DFT results

[rev-vdW-DF2] Ta adatom formation via Ta((CH3)3CN)* → Ta* + (CH3)3CN* on the Al-terminated (110) face of Al3Ta (remark: the saddle has no imaginary mode on a rigid slab; a much lower path may exist; an earlier saddle may be higher): stretched Ta-C bond length in the TS geometry (bond breaking) = 2.66 Å, q_Bader(ads) at the TS = -2.59 e, zero-point energy correction to the forward activation energy = -0.03 eV
[rev-vdW-DF2] the reaction Ta(CH3NCH2)(N(CH3)2)4* → Ta(N(CH3)2)4* + CH3NCH2* on Si-terminated TaSi2(10-12) (remark: an earlier saddle may be higher): stretched Ta-C bond length in the TS geometry (bond breaking) = 3.41 Å, transition-state imaginary-mode wavenumber with immobile slab atoms, sign dropped = 59 cm-1, q_Bader(ads) at the TS = -1.23 e, zero-point energy correction to the forward activation energy = -0.02 eV
[rev-vdW-DF2] reaction TaCpN(CO)* → TaCpN* + CO* on N-terminated ε-TaN(10-11): stretched Ta-C bond length in the TS geometry (bond breaking) = 3.38 Å, transition-state imaginary-mode wavenumber with immobile slab atoms, sign dropped = 185 cm-1, q_Bader(ads) at the TS = -1.10 e, zero-point energy correction to the forward activation energy = -0.04 eV